DFT results

Task: estimate the r2SCAN meta-GGA result for Au migration by the vacancy mechanism in RuTi (Pm-3m) (on Ti's site, paired with a vacancy of Ti).
Answer: Bader charge of Au in the lowest-energy configuration -0.83 e, m_Au, lowest-energy state 0 μB, ΔV$_{rel}$ (ground state) -3.7 Å³, d$_{min}$(Au-Ru) in the lowest-energy configuration 2.75 Å and d$_{min}$(Au-Ti) in the lowest-energy configuration 2.96 Å

Q: What does r2SCAN meta-GGA give for an extra gold atom in organosilicate glass (SiCOH) in which every Si bears one methyl group (total cell charge 0, mean over cells of the lowest-energy site) (remark: the glass is a bond-switching model)?
A: The Bader partial charge of gold is -0.45 e and the total spin magnetic moment is 1 μB.

Q: What does r2SCAN meta-GGA give for Au on C's site in Ti2AlC (P63/mmc)?
A: The partial charge on gold from Bader analysis is -2.42 e, the Au magnetic moment is 0 μB, the defect relaxation volume is 23.1 Å³, the nearest Au–Ti separation is 2.32 Å and the nearest Au–Al separation is 2.70 Å.

Task: estimate the r2SCAN meta-GGA result for one excess Au atom in HfN (Fm$\bar{3}$m, No. 225) (having replaced one N by kick-out, that N pushed off its site).
Answer: partial charge on gold from Bader analysis -1.34 e, Au magnetic moment 0 μB, defect relaxation volume 29.8 Å³, nearest Au–N separation 2.05 Å and nearest Au–Hf separation 2.45 Å